Computed values

At the r²SCAN+rVV10 level, BaCdS4Si (Ama2) shows a density of 3.73 g/cm³, an energy above competing phases of 9 meV/atom and a cohesive energy of 4.31 eV/atom.
According to r²SCAN+rVV10, AuNa2Sb (Cmcm) has a density of 6.04 g/cm³ and a cohesive energy of 2.73 eV/atom.